TiMo3C4 (#65) / MACE-MPA-0 (machine-learned potential) (remark: without LO-TO splitting) / maximum zone-center phonon frequency (no LO-TO splitting) 619 cm-1
Cd3Mg3S4Se2 (#99) / BEEF-vdW / average volume per atom 21 Å3/atom
Hf2ZrPbO8 (I-4) / r2SCAN (remark: doubtful: two programs disagree under PBEsol) / mean nearest-neighbour (NN) distance of zirconium for a coordination number of 4 2.074 Å / mean nearest-neighbour (NN) distance of hafnium for a coordination number of 4 2.083 Å
BiBaPO6 (#149) / r2SCAN (remark: without LO-TO splitting) / maximum zone-center phonon frequency (no LO-TO splitting) 713 cm-1
L21 AlCo2Nb / r2SCAN / unit-cell edge length a 5.935 Å / density 7.553 g/cc / nearest-neighbor distance averaged over all atoms 2.570 Å [expt.: a = 5.935 Å (L2_1)]
Mg3BN3 (#194), under biaxial strain of +1.5% in the (0001) plane, other dimensions fixed / rev-vdW-DF2 / calculated bandgap energy 1.0 eV
MoV2Nb (#216) / r2SCAN / density 8.044 g/cc / nearest-neighbor distance averaged over all atoms 2.691 Å / unit-cell edge length a 6.215 Å / average distance from the V site to its 8 nearest neighbors 2.691 Å
Ag5Sr (#191), -1.5% isotropic strain within the (11-20) plane / PBEsol (remark: without LO-TO splitting) / maximum zone-center phonon frequency (no LO-TO splitting) 202 cm-1
TaN (Pm-3m) / HSE06 / DOS near EF (about ±0.4 eV) 0.530 states/eV per atom
AlInSb2 (#115), +1.6% isotropic strain within the (001) plane / HSE06 / calculated bandgap energy 1.0 eV
hexagonal GaInO3 (#194), -2.25% [11-20] uniaxial strain, lateral dimensions fixed / mTASK / calculated lowest direct band-gap energy E_dir 3.724 eV [expt.: unstrained GaInO3 (β-Ga2O3 type, C2/m): band gap 3.3 eV (approximate)]
NbGaO4 (#82), under uniaxial strain of +2% in the [110] direction / evGW0@PBEsol / calculated lowest direct band-gap energy E_dir 7.322 eV
TaAu3Se2Te2 (#35), using the Ag3TaSe2Te2 cell parameters / r²SCANh / calculated bandgap energy 1.3 eV
D019 Co3W, -3% [0001] uniaxial strain, lateral dimensions fixed / PBEsol (remark: without LO-TO splitting) / maximum zone-center phonon frequency (no LO-TO splitting) 352 cm-1
Ag2MgBaTe2F2 (#99) / PET-MAD-S 1.6 (machine-learned potential) / enthalpy of formation -1.8 eV atom⁻¹
LaAuPd2 (R3m) / RPA@r²SCAN / enthalpy of formation -0.6 eV atom⁻¹